Calculated properties

Formula & Symmetry & Method & Remark & Total magnetic moment per atom [Bohr magnetons per atom] \\
\hline
N$_2$PbY$_3$ & P6$_3$/mmc & r2SCAN meta-GGA & - & 0.00 \\
wurtzite CdS & P63mc & r2SCAN meta-GGA & - & 0.00 \\
Fe$_7$Ge$_3$ & C2/m & r2SCAN meta-GGA & - & 1.84 \\
Fe$_8$MnO$_{16}$Zn$_3$ & P$\bar{4}$m2 & r²SCAN+U & - & 0.00 \\
MgTe$_2$Zn & Pmn2$_1$ & r²SCAN+rVV10 & - & 0.00 \\
NbO$_4$Tm & C2/c & HSE06 hybrid DFT & 4f moments left out & 0.00 \\
CuKSc$_2$Se$_4$ & Cmcm & HSE06 hybrid DFT & - & 0.00 \\
As$_5$NdO$_{15}$Rb$_2$ & Cc & r2SCAN meta-GGA & 4f moments left out & 0.00 \\
wurtz-stannite Ag$_2$MnS$_4$Sn & - & r2SCAN meta-GGA & - & 0.00 \\
CdNaS$_3$Sb & C2/c & r2SCAN meta-GGA & - & 0.00 \\
C$_3$Ta$_2$Ti$_2$ & R$\bar{3}$m & r2SCAN meta-GGA & - & 0.00 \\
LaN$_2$Ti & R$\bar{3}$m & r2SCAN meta-GGA & - & 0.00 \\
TaMn2Pd9 & I4/mmm & r2SCAN meta-GGA & - & 0.00 \\
BaCu2O2 & I41/amd & HSE06 hybrid DFT & - & 0.00 \\
TlLuO3 & P63cm & HSE06 hybrid DFT & - & 0.00 \\
LaNi$_2$Si$_2$ & I4/mmm & r2SCAN meta-GGA & - & 0.00 \\
BiSe2 & C2/m & r²SCAN+rVV10 & - & 0.00 \\
ErNiSn & Pnma & r2SCAN meta-GGA & 4f moments left out & 0.00 \\
Li3Ni4Cu & Pmna & r2SCAN meta-GGA & - & 0.15 \\
corundum-type In$_2$O$_3$ & - & PBE0 & - & 0.00 \\
IrSi$_3$Sr & I4mm & r2SCAN meta-GGA & - & 0.00 \\
C$_3$O$_3$Rb & C2/m & r²SCAN+rVV10 & - & 0.00 \\
Ti3ON & Imm2 & r2SCAN meta-GGA & - & 0.00 \\
As$_3$Bi$_4$S & Pm & r²SCAN+rVV10 & - & 0.00 \\
Na2SiO3 & Cmc21 & HSEsol & - & 0.00 \\
HfS2I2 & C2/m & r²SCAN+D4 & - & 0.00 \\
B$_8$LiTa$_3$ & P6/mmm & r2SCAN meta-GGA & - & 0.00 \\
In2Sb2C4N2H16S7 & C2/c & r²SCAN+rVV10 & - & 0.00 \\
OSe$_3$Zn$_4$ & P$\bar{4}$3m & HSE06 hybrid DFT & - & 0.00 \\
Zr3RhO & Cmcm & r2SCAN meta-GGA & - & 0.00 \\
Bi4CdO9 & P2/c & r2SCAN meta-GGA & - & 0.00 \\
Bi$_4$STe$_5$ & R$\bar{3}$m & HSE06+D3 & - & 0.00 \\